Relaxed structures from a DFT study of the aqueous cleavage of the Si-O bond of Si(OH)2F-OH by F⁻; 3 further explicit waters

They can include metastable forms and fragments. Learned potentials proposed many of the starting structures.

The reactants' complex (2 F, 9 H, 6 O and 1 Si atoms, charge -1, singlet), relaxed in B3LYP-D4 in a continuum of water:
18
pbc="F F F"
O 1.192 1.396 0.695
Si 1.071 1.31 -0.923
O 1.245 -0.194 -1.491
F 2.273 2.17 -1.579
O -0.255 2.089 -1.446
F 0.556 -2.096 0.001
O -2.524 1.045 -0.51
O -1.91 -1.423 0.43
O 1.706 -0.888 1.977
H 1.458 0.58 1.208
H 0.969 -0.985 -0.917
H -1.129 1.74 -1.108
H -2.306 0.139 -0.162
H -2.847 1.539 0.259
H -2.469 -2.109 0.037
H -0.97 -1.714 0.255
H 1.298 -1.462 1.269
H 2.643 -1.137 2.004

The products' complex (2 F, 9 H, 6 O and 1 Si atoms, charge -1, singlet), relaxed in B3LYP-D4 in a continuum of water:
18
pbc="F F F"
O 1.625 -1.103 1.025
Si 1.508 -1.267 -0.59
O 0.89 -0.083 -1.41
F 3.007 -1.67 -1.066
O -2.339 -0.182 1.152
F 0.724 -2.667 -0.861
O 0.085 0.845 2.009
O 0.705 2.313 -0.266
O -1.76 0.04 -1.501
H -0.76 -0.032 -1.516
H -2.387 -1.123 1.377
H -0.811 0.502 1.774
H 1.061 -0.392 1.448
H 0.286 1.498 1.297
H 1.581 2.727 -0.247
H 0.836 1.44 -0.74
H -2.078 -0.686 -2.057
H -2.175 -0.16 0.173

An intermediate (2 F, 9 H, 6 O and 1 Si atoms, charge -1, singlet), relaxed in B3LYP-D4 in a continuum of water:
18
pbc="F F F"
O -1.998 1.823 -1.646
Si -1 0.977 -0.605
O 0.654 1.294 -0.551
F -0.729 -0.246 -1.822
O -1.628 -0.23 0.389
F -1.247 2.162 0.592
O 1.08 -2.313 -1.3
O 1.973 0.503 1.75
O 0.463 -1.844 1.416
H -2.099 1.4 -2.511
H 1.164 0.784 -1.198
H -0.344 -1.387 1.093
H 0.973 -2.253 -0.325
H 0.459 -1.632 -1.623
H 1.511 0.892 0.97
H 1.695 1.046 2.503
H 1.057 -1.096 1.649
H -1.986 0.12 1.219
